Simulation summary

| compound | space group | functional | calculated smallest direct gap [eV] |
|---|---|---|---|
| InBN₂ | R3m, No. 160 | PBE0@PBE | 2.450 |
| Mg₂ZnO₃ | Immm, No. 71 | MS2 | 3.553 |